First-principles data

ωB97M-V/SMD//B3LYP-D4 predicts that Si-N bond breaking by H3PO4(aq) in SiCN modeled as a Si(NH2)3-N(CH3)SiH3 cluster (3 further explicit waters, etchant at 1 mol/L, associative path) (remark: this method missed its lab check; probably overstates the barrier, as another protonated group would leave first; ωB97M-V's Si-N barriers are far below those from measured etch rates) has a ΔG‡ at 25 °C (maximum rise in G from the reactants or any prior on- or off-path minimum) of 62.2 kJ mol⁻¹ and a log10 of the Eyring rate constant per bond (s⁻¹) at 25 °C and 1 M etchant of 1.9.